When monoclinic Al2B (space group P2/m, no. 10) is calculated with r²SCAN, the net spin moment is 0.00 Bohr magnetons per atom.

When the (110) surface of Cr2Mn3H5 (space group I4/mmm) is calculated with r²SCAN, the surface energy is 1.34 J m-2.

When monoclinic Sb2SiSe5 (space group P21/c, no. 14) is calculated with HSE06+D3, the volume per atom is 26.3 Å³ per atom.

We ran r²SCAN+rVV10 on tetragonal Fe2PdS4 (space group P-4m2, no. 115) and found that its formation energy is -0.47 eV per atom.

We ran r²SCAN on monoclinic InGa3O6 (space group C2/c, no. 15) and found that its volumetric mass density is 6.14 g cm⁻³, its energy above the convex hull of competing phases is 6 meV/atom and its cohesion energy is 4.82 eV per atom.

When tetragonal Mg4VO5 (space group I4/m, no. 87) is calculated with r²SCAN+U, the rigidity modulus is 129 GPa and the modulus of elasticity in tension is 309 GPa.

We ran r²SCAN on the (1 1 -2) surface plane of monoclinic TiNb5C4 (space group C2/m, no. 12) and found that its surface energy is 2.17 J m-2.

When monoclinic Zn2GaAlSb2Se2 (space group P21, no. 4) is calculated with r²SCAN+rVV10, the formation energy is -0.48 eV per atom.